Simulation summary

LuLa$_{3}$SrSi$_{3}$O$_{13}$ (P2$_{1}$), (011) slab by r²SCAN => surface energy 1.2 J/m2
InPd$_{2}$Sb (P4/mmm), (100) slab by GGA-PBEsol (remark: perhaps lowered by a distortion) => surface energy 0.6 J/m2
W$_{3}$Ge (Pm$\bar{3}$n), (221) slab by r²SCAN => surface energy 2.6 J/m2
CoFe$_{4}$Ge$_{2}$ (R$\bar{3}$m), (10$\bar{1}$7) slab by r²SCAN => surface energy 1.6 J/m2
Ti$_{6}$Ge$_{2}$N$_{9}$ (P$\bar{3}$m1), (0001) slab by r²SCAN => surface energy 0.0 J/m2
Ga2OF4 (P-1), (010) surface by r²SCAN+rVV10 => surface energy 0.9 J/m2
LiBiTe2 (Fdd2), (131) surface by r²SCAN+rVV10 => surface energy 0.4 J/m2
NiDySb$_{2}$ (P4/nmm), (201) slab, spin-unpolarized by r²SCAN => surface energy 0.8 J/m2
Ga$_{8}$CaSr$_{2}$ (Immm), (105) slab by r²SCAN => surface energy 0.9 J/m2
KTeO$_{3}$ (I4), (103) slab by r²SCAN (remark: perhaps lowered by a distortion) => surface energy 0.4 J/m2
RuP$_{4}$ (P4$_{1}$2$_{1}$2), (113) slab by r²SCAN (remark: may be polar) => surface energy 1.3 J/m2
PbPdTi (P$\bar{4}$), (101) slab by r²SCAN (remark: perhaps lowered by a distortion) => surface energy 1.3 J/m2
ordered PtHg$_{0.25}$Zn$_{0.75}$ (Pmmm), (011) slab by r²SCAN => surface energy 1.2 J/m2
Mo$_{4}$TaTiSc$_{4}$C$_{10}$ (R3m), (10$\bar{1}$4) slab by r²SCAN (remark: perhaps lowered by a distortion) => surface energy 2.3 J/m2
BiY$_{4}$Te$_{3}$ (Pm$\bar{3}$m), (100) slab by r²SCAN => surface energy 0.4 J/m2
Sn$_{4}$GeSbI (Fdd2), (010) slab by r²SCAN => surface energy 0.3 J/m2
Lu$_{2}$Li$_{3}$RbO$_{5}$ (Cmcm), (131) slab by r²SCAN => surface energy 0.9 J/m2
WYO$_{3}$N (P4$_{1}$), (101) slab by r²SCAN => surface energy 1.1 J/m2
ordered MgSn$_{0.5}$Ge$_{0.5}$P$_{2}$ (I$\bar{4}$), (103) slab by r²SCAN => surface energy 0.9 J/m2
GaAuMg$_{4}$Si (P4/mmm), (112) slab by r²SCAN => surface energy 0.8 J/m2
SnCo$_{2}$Zr$_{2}$Te (I$\bar{4}$2d), (103) slab, spin-unpolarized by r²SCAN+rVV10 => surface energy 2.1 J/m2
Nb$_{2}$LaBaO$_{3}$N$_{3}$ (P1), (1$\bar{1}$0) slab by r²SCAN => surface energy 1.3 J/m2
Hf2IrAl3 (P63/mmc), (10-10) surface by r²SCAN => surface energy 1.8 J/m2
SiB$_{8}$O$_{8}$F$_{12}$ (P1), (1$\bar{1}$1) slab by r²SCAN => surface energy 0.1 J/m2